DFT results

- ScBiO4 (Cmmm, no. 65): SG4 computed maximum bandgap in the neighbourhood of the Fermi energy 1.735 eV, computed highest occupied to lowest unoccupied eigenvalue gap 0.209 eV
- Ba2Sr2Cu (P4/mmm, no. 123): AM05 DOS within ~0.4 eV of E_F 0.950 states/eV per atom